DFT results

Crystal, Symmetry, System, Method, Remark, Result
oP10-chromium tetraboride, -, "(0 0 1) surface, t_film = 4.2 Å", DFT-HSE06, -, "near-Fermi-level density of states (DOS, window half-width ≈ 0.2 eV) 0.188 states/eV per atom; spin polarization near EF -12.49 %; largest local spin magnetic moment μ_spin 2.347 Bohr magnetons"
In3ScZr2, No. 65, "(1 0 0) surface, t_film = 8.8 Å", DFT-r2SCAN, -, "near-Fermi-level density of states (DOS, window half-width ≈ 0.2 eV) 0.848 states/eV per atom"
Au2BaGa2Hf, No. 187, -, HISS+SOC, -, "near-Fermi-level density of states (DOS, window half-width ≈ 0.2 eV) 0.367 states/eV per atom"
PdCu8, -, "(100) film, about 12 Å thick ({110} on the underlying cubic axes), with Au for the outermost Cu", MS-PBEl, -, "near-Fermi-level density of states (DOS, window half-width ≈ 0.2 eV) 0.288 states/eV per atom"
CoMo2NiSi2, No. 160, "(11-20) surface, t_film = 7.7 Å", DFT-HSE06, -, "near-Fermi-level density of states (DOS, window half-width ≈ 0.2 eV) 0.561 states/eV per atom"
Au3CuPd2Sn6, No. 12, "(1 1 0) surface, t_film = 4.1 Å", DFT-PBEsol, -, "near-Fermi-level density of states (DOS, window half-width ≈ 0.2 eV) 0.541 states/eV per atom"
ZnSnBi2, I-42d, -, SG4, -, "near-Fermi-level density of states (DOS, window half-width ≈ 0.2 eV) 0.107 states/eV per atom"
PdTaTe5, No. 63, "atomically thin sheet, 2L", r2SCAN+D3(BJ), -, "near-Fermi-level density of states (DOS, window half-width ≈ 0.2 eV) 0.278 states/eV per atom"
Sc4FeCo3, -, "(100) film, about 9 Å thick ({110} on the underlying cubic axes), with Ir for the outermost Co", DFT-r2SCAN, -, "near-Fermi-level density of states (DOS, window half-width ≈ 0.2 eV) 0.709 states/eV per atom; spin polarization near EF -35.58 %; largest local spin magnetic moment μ_spin 2.435 Bohr magnetons"
CS5Y5, No. 12, "(1 0 0) surface, t_film = 17.2 Å", DFT-HSE06, -, "near-Fermi-level density of states (DOS, window half-width ≈ 0.2 eV) 0.218 states/eV per atom"
Ni5Pd7, -, "slab model of the (100) surface, approximately 11 Å thick, with Co on the outermost Ni sites", DFT-HSE06, "doubtful: the cells may be in different spin or electronic states, so their differences needn't come from the stated change", "near-Fermi-level density of states (DOS, window half-width ≈ 0.2 eV) 0.280 states/eV per atom; spin polarization near EF -18.77 %; largest local spin magnetic moment μ_spin 2.483 Bohr magnetons"
Ge2Ni6Si, No. 189, "(10-10) surface, t_film = 5.6 Å", DFT (LDA), -, "near-Fermi-level density of states (DOS, window half-width ≈ 0.2 eV) 0.644 states/eV per atom"